DFT results

Formula & Symmetry & Case & Theory & Remark & Result & measured \\
\hline
HfSH$_2$ & R3m, #160 & at the lattice parameters of HfSeH$_2$ & HSE06 hybrid DFT & - & frequency of the lowest Γ-point optical mode (negative values denote imaginary frequencies) 232.6 cm^-1 & - \\
SrRhGe$_3$ & I4mm, #107 & at a pressure of 2.5 GPa & rev-vdW-DF2 & - & DOS near E$_F$ (about ±0.2 eV) 0.344 states/eV per atom & - \\
Ga$_7$NP$_3$Sb$_3$ & R3m, #160 & - & r2SCAN meta-GGA & - & calculated band gap E$_g$ 0.0 eV & - \\
ordered CdGe$_{0.5}$Si$_{0.5}$As$_2$ & I$\bar{4}$, #82 & at a pressure of 6 GPa & HSE06 hybrid DFT & - & frequency of the lowest Γ-point optical mode (negative values denote imaginary frequencies) 39.08 cm^-1 & - \\
HfNiP & P$\bar{6}$m2, #187 & under biaxial strain of +2.4% in the (0001) plane & DFT (PBEsol) & without LO-TO splitting & highest Γ-point phonon frequency 400 cm^-1 & - \\
Y2CoNiIn4 & Amm2 & - & SOGGA11 & - & DOS near E$_F$ (about ±0.4 eV) 0.746 states/eV per atom & - \\
ordered VNi$_2$Al$_{1.5}$Ga$_{1.5}$ & I4/mmm, #139 & - & r2SCAN meta-GGA & - & DOS near E$_F$ (about ±0.4 eV) 0.493 states/eV per atom & - \\
cubic rhenium(VI) oxide & - & at a pressure of 6 GPa & HSEsol & - & DOS near E$_F$ (about ±0.2 eV) 0.172 states/eV per atom; average v$_F$ 10.90 10⁵ m/s & - \\
HgN$_2$ & C2/m, #12 & - & DFT (PBEsol) & - & electron effective mass m* 0.13 mₑ & - \\
Ca3CdO4 & Pmmm & - & MACE-MPA-0 (machine-learned potential) & without LO-TO splitting & highest Γ-point phonon frequency 442 cm^-1 & - \\
MgO & Fm-3m & +1.5% uniaxial strain along [111] & HSE06 hybrid DFT & - & calculated lowest direct band-gap energy E$_{dir}$ 6.401 eV; E(ε) − E(0) 2.409 meV/atom; σ$_{uniaxial}$ (tensile > 0) 5.385 GPa & unstrained MgO (magnesia, Fm-3m): band gap = 7.8 eV \\
Rb2PdTe2 & Immm & - & r2SCAN meta-GGA & - & Γ-point frequency of the computational cell's topmost phonon branch 190.6 cm^-1 & - \\